Calculated properties

compound	space group	case	theory	remark	result	experimental value
hexagonal ZrN (zirconium nitride)	P6₃/mmc	+3% biaxial strain in the (0001) plane, other dimensions held	optB88-vdW	-	density of states within about 0.2 eV of the Fermi level 0.260 states/eV per atom	-
body-centered cubic molybdenum	-	-	DFT (PBEsol)	-	density of states within about 0.2 eV of the Fermi level 0.609 states/eV per atom; mean Fermi velocity 8.174 10⁵ m/s	-
hexagonal Be₃Al intermetallic	P-6m2	-	DFT (PBE)	-	density of states within about 0.2 eV of the Fermi level 0.318 states/eV per atom; mean Fermi velocity 8.222 10⁵ m/s	-
orthorhombic TaTiSi₂ (tantalum titanium silicide)	Cmmm	on the lattice of ZrTiSi2	LAK	-	density of states within about 0.2 eV of the Fermi level 0.525 states/eV per atom	-
Fe	Fm-3m	-	DFT (PBE)	doubtful	density of states within about 0.2 eV of the Fermi level 1.738 states/eV per atom; mean Fermi velocity 3.571 10⁵ m/s; shear modulus (Hill average) 171.8 GPa; Young's modulus (Hill average) 429.5 GPa; elastic constant C11 424.7 GPa; elastic constant C12 216.7 GPa	Fe (Im-3m): shear modulus = 82 GPa (polycrystal, electrolytic), Young's modulus = 207 GPa (annealed)
Cu3Zn2O5	R-3m	-	DFT (PBE)	-	density of states within about 0.2 eV of the Fermi level 0.599 states/eV per atom; spin polarisation near the Fermi level -46.32 %; largest spin moment on one atom 0.548 μB	-
tetragonal Ba₂CuTeSe₆	I4/m	at 1.5 GPa	DFT (PBEsol)	-	density of states within about 0.2 eV of the Fermi level 0.244 states/eV per atom	-
AuZn3	P-6m2	-	LAK	-	density of states within about 0.2 eV of the Fermi level 0.208 states/eV per atom	-
Ta2VN3	P-6	-	DFT (PBE)	doubtful	density of states within about 0.2 eV of the Fermi level 0.184 states/eV per atom	-
cubic AuZn intermetallic	Pm-3m	on the lattice of CuZn	DFT (r2SCAN)	-	density of states within about 0.2 eV of the Fermi level 0.194 states/eV per atom; mean Fermi velocity 16.57 10⁵ m/s; shear modulus (Hill average) 77.13 GPa; Young's modulus (Hill average) 217.2 GPa; elastic constant C11 427.9 GPa; elastic constant C12 374.8 GPa	-
tetragonal TiVO₄ (titanium vanadium oxide)	I-4m2	-	DFT-LDA	-	density of states within about 0.2 eV of the Fermi level 0.512 states/eV per atom; spin polarisation near the Fermi level 81.05 %; largest spin moment on one atom 0.752 μB	-
tetragonal Li₂FeCoP₂ (lithium iron cobalt phosphide)	P-4m2	+1% biaxial strain in the (001) plane, other dimensions held	DFT (PBE)	doubtful: the average over energy may be far from the value at the Fermi level itself, and can even change the other way	density of states within about 0.2 eV of the Fermi level 0.246 states/eV per atom	-